Calculated properties

* 4H-SiC (P6_3mc), boron atom occupying a carbon lattice site adjacent to a fluorine atom occupying a carbon lattice site (BC–FC), 4H polytype, charge 0, on the C site with 4 Si at 1.89 Å, atom: B with 4 Si at 1.92 to 1.97 Å, part of the defect: r²SCAN ground-state q_Bader(B) -2.42 e
* cleavage of the Si–Ge bond by aqueous F⁻ in the SiHF2-GeH3 cluster model of SiGe, 3 further explicit waters, etchant at 1 mol/L, associative path: ωB97M-V/C-PCM//B3LYP-D4 (remark: this method missed its lab check; in ωB97M-V/SMD it lies below a neighboring minimum, so is no barrier from that side) ΔG(separated reactants → transition state 2) for forming the Si–O bond at 25 °C 7.6 kJ mol⁻¹, free energy of TS4 (2 hydrogen transfers) relative to the isolated reactants at 25 °C -3.2 kJ mol⁻¹
* amorphous Al2O3 film surface with an areal OH density of 7.2/nm², reaction O-[C3H9Si]* + WCl5 → O-WCl4* + [C3H9Si]Cl at a full inhibitor layer of (dimethylamino)trimethylsilane (bound by SiMe3(NMe2) + H* → SiC3H9* + C2H7N; 2.7 per nm²), less one molecule per cell,, 1.11 nm² cell: HSE06-D3(BJ)//r2SCAN+rVV10 (remark: not checked against measurements; one patch of a glass that a learned potential made; the slab has a lower form) transition-state energy relative to the separated reactants -0.21 eV, activation energy from the adsorbed state 1.57 eV, ΔE, separated reactants → adsorbed products -2.02 eV, reaction energy including product desorption, relative to the separated reactants -1.48 eV
* a-InGaZnO (In:Ga:Zn = 3:1:2), H atom (neighbours Zn at 1.73 Å (which has 4 O); nearest O at 2.24 and 2.44 Å) with the most spin in its sphere at interstitial H (charge 0; as H on metal; nearest metals Zn at 1.7 Å, In at 2.6 Å, In at 2.7 Å, Zn at 3.0 Å and Ga at 3.0 Å): HSE06 on r2SCAN geometries (remark: a learned potential made the glass; the structure isn't a minimum in HSE06; this form is never the stable one in HSE06) s-like net spin within the atom's PAW radius 0.283 electrons
* reactant complex of the gas-phase reaction MoO2Br2 + cyclo[NHSiH2NHSiH2] → MoO(cyclo[NSiH2NHSiH2])(OH)Br2, singlet; second reactant: a molecular model of a silazane ring of two Si; surface modeled: silicon nitride: PW6B95-D3(BJ)//ωB97X-D3(BJ) (remark: not checked against measurements; a structure keeps a stray imaginary mode) ΔH(298 K) relative to separated reactants -53.9 kJ mol⁻¹
* pristine GaN(10-10), surface Ga atom (bonded to 3 N, and to N of the adsorbate; 0.1 Å below the adsorbate-free surface's top heavy atom) beside intact adsorbed aniline, coverage 1.01 per nm²: PBEsol ΔSCF on r2SCAN+rVV10 geometries (remark: its lab check passed, but had no case like this; its calibration, in a metal, may not carry over) BE(Ga 2p3/2) relative to E_vac of the surface prior to adsorption (single-line experimental calibration) 1121.79 eV
* the gas-phase dissociation BH2(AsH3) → BH(AsH3) + H: ωB97M-V//ωB97X-D3(BJ) (remark: not checked against measurements; a ground state's spin is unsure; a species has a lower, rearranged form; the neutral has a lower form) BDE(0 K) 4.33 eV
* reaction Ti(CH3CH(CH3)O)* + H* → Ti* + CH3CH(CH3)OH* on N/Ti-terminated TiN(100): harmonic transition-state theory on r2SCAN+rVV10//rev-vdW-DF2 (remark: the same calculation in rev-vdW-DF2 missed its lab check on barriers; the saddle is only one stage's, and another may be higher; DFT didn't follow the whole path) log10 of the forward rate constant in site⁻¹ s⁻¹ at 200 °C and unit coverages -9.1, log10 of the forward rate constant in site⁻¹ s⁻¹ at 300 °C and unit coverages -5.3, log10 of the forward rate constant in site⁻¹ s⁻¹ at 400 °C and unit coverages -2.6, log10(k_rev/s⁻¹) at 300 °C, per site at unit coverages 12.8
* the reaction 2 RuCp2(g) + 6 SiH3Cl(g) → Ru2Si3(s) + 3 SiCl2(g) + 10 C2H2(g) + 9 H2(g): CCSD(T) with measured sublimation enthalpies and rev-vdW-DF2's formation energy of the solid ΔH_rxn(298 K) 19.74 eV
* hydroxylated monoclinic ZrO2(001), with 7.5 bridging OH per nm², reaction O-H* + O-Hf(C5H5)(NMe2)2* → (O)2Hf(C5H5)(NMe2)* + HNMe2 (later ligand exchange; following O-H* + HfCp(NMe2)3 → O-Hf(C5H5)(NMe2)2* + HNMe2; the grafted Hf is bonded to two O and one OH of the surface), 1.07 nm² cell: transition-state theory on HSE06-D3(BJ)//r2SCAN+rVV10 (remark: r2SCAN+rVV10 missed its lab check on barriers; the products lie above the transition state) log10 of the rate coefficient for crossing the barrier, in s⁻¹, at 100 °C 7.9, log10 of the rate coefficient for crossing the barrier, in s⁻¹, at 200 °C 8.9, log10 of the rate coefficient for crossing the barrier, in s⁻¹, at 300 °C 9.6, log10 of the rate coefficient for crossing the barrier, in s⁻¹, at 400 °C 10.0
* initially bare anatase TiO2(101) surface at an adsorbed HCl coverage of 1.7 nm⁻², 1.16 nm² cell: r2SCAN+rVV10 no. of broken back bonds (whole cell) 0.0
* CsCl-type NiAl(110) with an ordered adlayer of one H atom per primitive surface cell, primitive surface cell: r2SCAN + Boltzmann transport (remark: this method missed its lab check on pure metals; the layer's order was imposed; the layer has no moiré or disorder to scatter from) complement of the specularity parameter, 1 - p (0 for specular scattering) 0.807, surface-scattering contribution to the resistivity–thickness product per surface, thick-film limit, averaged over current directions 11.17 μΩ cm nm, resistivity increase due to surface scattering times film thickness, per surface, for thick films carrying current along [001] 7.71 μΩ cm nm, resistivity increase due to surface scattering times film thickness, per surface, for thick films carrying current along [1-10] 14.63 μΩ cm nm
* wurtzite Al0.75Sc0.25N doped with Hf (6.25% of cation sites), charge-compensated by cation vacancies (2.08% of cation sites), (0001) film at -3% biaxial strain, one quasi-random Al32Sc12Hf3N48 cell: r²SCAN (remark: not checked against measurements) longitudinal wave velocity along the c axis at constant electric displacement 8.59 km s⁻¹
* fluorine at the Σ9 (221)[1-10] symmetric tilt grain boundary in bcc molybdenum, one solute atom per 0.89 nm²: r²SCAN (remark: not checked against measurements) solute energy at the most stable free-surface site on either side of the fracture, relative to substitutional solution in bulk Mo (negative = segregates) -5.88 eV
* gas-phase dissociation GaMeF2 → GaF2 + CH3: PBE0-D3(BJ)//ωB97X-D3(BJ) (remark: not checked against measurements) BDE(0 K) 3.23 eV
* [Sc(H2PO4)(H2O)5]²⁺(aq), octahedral, singlet, ligand bound by 1 phosphoryl O, protonated at phosphoryl O ×2; ligand, in any protonation state: phosphate: B3LYP-D4/C-PCM with no outer waters bond length from Sc to the ligand's phosphoryl O 2.003 Å, length of the shortest Sc–OH₂ bond 2.141 angstrom, d_max(Sc–OH2) 2.158 angstrom